{"formula": "In segregant at the Σ11 (332)[1-10] STGB in fcc Cu", "case": "A = 1.20 nm² per solute", "xc": "r²SCAN", "remark": "not checked against measurements", "E(solute at its most stable site on either fracture surface) − E(solute on a substitutional site in bulk Cu) [eV]": -1.31}
{"formula": "W-segregated Cu(111)/Ti(0001) coincidence interface", "case": "Γ = 1/0.66 atoms/nm², 4:3 interface supercell, twisted by 30°, Ti lattice strained -0.6% and -0.6%", "xc": "r²SCAN", "remark": "not checked against measurements; an idealized interface, with no sites tried inside the Ti; the conductor would break within itself first", "surface segregation energy of the solute at the Ti fracture surface relative to a substitutional site in bulk Cu (negative = favorable) [eV]": 0.53}